DFT results

Calculations on Ba(BF$_{4}$)$_{2}$ [C2/m] with r2SCAN meta-GGA yield a calculated smallest direct gap of 9.18 eV.

Calculations on Sc$_{3}$NbO (310) [Pm$\bar{3}$m] with r2SCAN meta-GGA yield a work function of 3.16 eV.